IrMgTiZn (F-43m) by MS2 => ΔH<sub>f</sub> -0.41 eV atom⁻¹
Ge<sub>3</sub>SiTi<sub>4</sub>Y<sub>4</sub> (I4mm) by MACE-MPA-0 (machine-learned potential) => ΔH<sub>f</sub> -0.71 eV atom⁻¹
Ca<sub>2</sub>FN (Fd-3m) by r2SCAN => ΔH<sub>f</sub> -2.26 eV atom⁻¹
Cs<sub>3</sub>IO (Pm-3m) by LDA => ΔH<sub>f</sub> -1.49 eV atom⁻¹